{"formula": "Sc2BiTe", "sg": "R3m", "xc": "r²SCAN+rVV10", "imaginary part of the interband dielectric function at 3 eV": 12, "imaginary part of the interband dielectric function at 5 eV": 8.3}
{"formula": "orthorhombic Ca8Pd3Au2", "sg": "No. 65", "xc": "r²SCAN", "imaginary part of the interband dielectric function at 3 eV": 2.8, "imaginary part of the interband dielectric function at 5 eV": 3.7}
{"formula": "hexagonal Hf3Zr3AlSb2", "sg": "No. 189", "xc": "r²SCAN", "imaginary part of the interband dielectric function at 3 eV": 14, "imaginary part of the interband dielectric function at 5 eV": 7.8}
{"formula": "cubic ordered Ta0.5Nb0.5Fe2", "sg": "No. 216", "xc": "r²SCAN", "imaginary part of the interband dielectric function at 3 eV": 18, "imaginary part of the interband dielectric function at 5 eV": 12}